With optPBE-vdW, we obtain for Bi2STeBr2 in P3m1 (at the lattice parameters of Bi2STeCl2) (remark: without LO-TO splitting) a highest Γ-point phonon frequency of 238 cm^-1.
Calculations on CsRb2BiF6 in R3 with HSEsol (remark: without LO-TO splitting) yield a highest Γ-point phonon frequency of 436 cm^-1.
With rVV10, we obtain for Ge2STe3 in Cm (remark: without LO-TO splitting) a highest Γ-point phonon frequency of 340 cm^-1.
Calculations on Lu2ScSn3O6 in C2/m with MACE-MPA-0 (machine-learned potential) (remark: without LO-TO splitting) yield a highest Γ-point phonon frequency of 454 cm^-1.
With r2SCAN+rVV10, we obtain for SnP (tin monophosphide) in C2/m (remark: without LO-TO splitting) a highest Γ-point phonon frequency of 320 cm^-1.
With PBEsol, we obtain for SnTe3 in P4/mmm (remark: without LO-TO splitting) a highest Γ-point phonon frequency of 151 cm^-1.
Calculations on In4Al2PBi5 in P3m1 with r²SCAN (remark: without LO-TO splitting) yield a highest Γ-point phonon frequency of 312 cm^-1.
Calculations on In2Al4P5As in P3m1 with r2SCAN+D3(BJ) (remark: without LO-TO splitting) yield a highest Γ-point phonon frequency of 476 cm^-1.
Calculations on CsOsF6 (caesium hexafluoroosmate(V)) in R-3m with MACE-MPA-0 (machine-learned potential) (remark: without LO-TO splitting) yield a highest Γ-point phonon frequency of 637 cm^-1.
Calculations on Cd2Hg4STe5 in P3m1 (uniaxial strain ε = +0.5% along [1-100]) with Stillinger-Weber (force field) (remark: without LO-TO splitting) yield a highest Γ-point phonon frequency of 309 cm^-1.
With r²SCAN, we obtain for Hf3TiO8 in P-43m (remark: without LO-TO splitting) a highest Γ-point phonon frequency of 749 cm^-1.
With r²SCAN, we obtain for Ag2ZnPbS4 in I-4 (remark: without LO-TO splitting) a highest Γ-point phonon frequency of 296 cm^-1.
With PET-MAD-S 1.6+D3(BJ) (machine-learned potential), we obtain for LaHI2 in R3m (remark: without LO-TO splitting) a highest Γ-point phonon frequency of 839 cm^-1.
Calculations on Hf2V3NbN6 in P-6m2 with PET-OMAD-S (machine-learned potential) (remark: without LO-TO splitting) yield a highest Γ-point phonon frequency of 688 cm^-1.
With r²SCAN, we obtain for PtBiTe in Pmn21 (on the lattice of PtSbTe) (remark: without LO-TO splitting) a highest Γ-point phonon frequency of 179 cm^-1.
With PBEsol, we obtain for Cu7Si in Fm-3m (+1% strain along the [110] axis, no transverse cell relaxation) (remark: without LO-TO splitting) a highest Γ-point phonon frequency of 284 cm^-1.